CdSnCl6 (R-3) was studied in GGA-PBEsol, where its elastic stiffness constant C33 equals 55.90 GPa, its elastic stiffness constant C44 equals 18.21 GPa, its polycrystalline Poisson's ratio ν (Hill average) equals 0.264, its isotropic aggregate VP equals 3.496 km/s, its transverse sound velocity vt of the polycrystalline aggregate equals 1.978 km/s and its θD^el equals 226.2 K.
Within HSE12s, Ta2ScK3O9 (P-3m1) is found to have an elastic stiffness constant C33 of 255.9 GPa, an elastic stiffness constant C44 of 111.5 GPa and a polycrystalline Poisson's ratio ν (Hill average) of 0.256.
AcFBrI (R3m) was studied in rVV10, where its elastic stiffness constant C33 equals 27.49 GPa, its elastic stiffness constant C44 equals 7.80 GPa and its polycrystalline Poisson's ratio ν (Hill average) equals 0.288.
CuMgP (P4/nmm) was studied in WC, where its elastic stiffness constant C33 equals 169.6 GPa, its elastic stiffness constant C44 equals 60.54 GPa and its polycrystalline Poisson's ratio ν (Hill average) equals 0.295.
AuPdZr4 (P4/mmm) was studied in r²SCAN, where its elastic stiffness constant C33 equals 149.3 GPa, its elastic stiffness constant C44 equals 69.76 GPa, its polycrystalline Poisson's ratio ν (Hill average) equals 0.332, its isotropic aggregate VP equals 4.644 km/s, its transverse sound velocity vt of the polycrystalline aggregate equals 2.328 km/s and its θD^el equals 283.6 K.
Nb8V (I4/mmm) was studied in GGA-PBEsol, where its elastic stiffness constant C33 equals 268.7 GPa, its elastic stiffness constant C44 equals 16.57 GPa and its polycrystalline Poisson's ratio ν (Hill average) equals 0.422.
NiLaGe (P63/mmc) was studied in GGA-PBEsol, where its elastic stiffness constant C33 equals 116.1 GPa, its elastic stiffness constant C44 equals 32.00 GPa, its polycrystalline Poisson's ratio ν (Hill average) equals 0.363, its isotropic aggregate VP equals 4.273 km/s, its transverse sound velocity vt of the polycrystalline aggregate equals 1.979 km/s and its θD^el equals 242.4 K.
PbSnBeMgP4 (I-4) was studied in GGA-PBEsol, where its elastic stiffness constant C33 equals 103.7 GPa, its elastic stiffness constant C44 equals 42.03 GPa, its frequency of the highest optical mode at Γ in the computed cell equals 539.4 cm⁻¹, its MgBeSn2P4–MgBePb2P4 mixing energy (I-4 endmembers as reference) equals 6.130 meV/atom, its polycrystalline Poisson's ratio ν (Hill average) equals 0.286 and its isotropic aggregate VP equals 4.930 km/s.
Cd5Hg3Te8 (P-4) was studied in GGA-PBEsol, where its elastic stiffness constant C33 equals 52.39 GPa, its elastic stiffness constant C44 equals 19.50 GPa and its polycrystalline Poisson's ratio ν (Hill average) equals 0.350.
ordered Cs0.25Rb0.75GdSe2 (R-3m) was studied in GGA-PBEsol, where its elastic stiffness constant C33 equals 67.25 GPa, its elastic stiffness constant C44 equals 23.37 GPa, its frequency of the highest optical mode at Γ in the computed cell equals 167.2 cm⁻¹, its highest spin magnetic moment among all atomic sites equals 6.939 Bohr magnetons, its RbGdSe2–CsGdSe2 mixing energy (R-3m endmembers as reference) equals 3.823 meV/atom and its polycrystalline Poisson's ratio ν (Hill average) equals 0.252.
Within GGA-PBEsol, Al2Cu3Au (I41/amd) is found to have an elastic stiffness constant C33 of 222.0 GPa, an elastic stiffness constant C44 of 84.53 GPa and a polycrystalline Poisson's ratio ν (Hill average) of 0.323.
Within GGA-PBEsol, Ti4C3S (P63/mmc) is found to have an elastic stiffness constant C33 of 418.0 GPa, an elastic stiffness constant C44 of 186.1 GPa and a polycrystalline Poisson's ratio ν (Hill average) of 0.201.
In3AuCo (P3m1) was studied in GGA-PBEsol, where its elastic stiffness constant C33 equals 192.1 GPa, its elastic stiffness constant C44 equals 45.45 GPa, its polycrystalline Poisson's ratio ν (Hill average) equals 0.324, its isotropic aggregate VP equals 3.933 km/s, its transverse sound velocity vt of the polycrystalline aggregate equals 2.008 km/s and its θD^el equals 250.1 K.
Within GGA-PBEsol, Ta5Te4 (I4/m) is found to have an elastic stiffness constant C33 of 116.4 GPa, an elastic stiffness constant C44 of 67.82 GPa, a frequency of the highest optical mode at Γ in the computed cell of 207.9 cm⁻¹, a polycrystalline Poisson's ratio ν (Hill average) of 0.320, an isotropic aggregate VP of 3.558 km/s and a transverse sound velocity vt of the polycrystalline aggregate of 1.832 km/s.
Within GGA-PBEsol, Mn2Fe2Co (R3m) is found to have an elastic stiffness constant C33 of 637.3 GPa, an elastic stiffness constant C44 of 150.4 GPa, a polycrystalline Poisson's ratio ν (Hill average) of 0.271, an isotropic aggregate VP of 7.594 km/s, a transverse sound velocity vt of the polycrystalline aggregate of 4.257 km/s and a θD^el of 653.5 K.
Within r²SCAN, Al2SiS (I-42d) is found to have an elastic stiffness constant C33 of 112.1 GPa, an elastic stiffness constant C44 of 49.49 GPa, a polycrystalline Poisson's ratio ν (Hill average) of 0.271, an isotropic aggregate VP of 7.503 km/s, a transverse sound velocity vt of the polycrystalline aggregate of 4.203 km/s and a θD^el of 500.3 K.